r²SCAN gives N_O defect near the interface between amorphous Al₂O₃ and the amorphous InGa₃Zn₂O₈ beneath it (2.5 Å into the amorphous InGa3Zn2O8 from interface 1, at a site bonded to 2 Ga + 2 Zn, Fermi level at the VBM of amorphous InGa3Zn2O8, against N2 molecules and O2 molecules) (remark: one site in one model; not checked against measurements) a defect formation energy in charge state 0 of 4.62 eV and a defect formation energy in charge state -1 of 5.41 eV.

r²SCAN+rVV10//rev-vdW-DF2 gives the dissociation of adsorbed SiHF₂ into adsorbed SiF₂ and H on Rh(100) (remark: not checked against measurements) a reaction energy E_rxn, non-interacting separate adsorbates of -1.17 eV.